crystal  symmetry  theory  remark  highest zone-center phonon [cm⁻¹]
Zn₂Au₈ScHf  P-1, triclinic  MACE-MPA-0 (machine-learned potential)  without LO-TO splitting  217
HfTeH₂  R-3m, rhombohedral  optB88-vdW  without LO-TO splitting  1264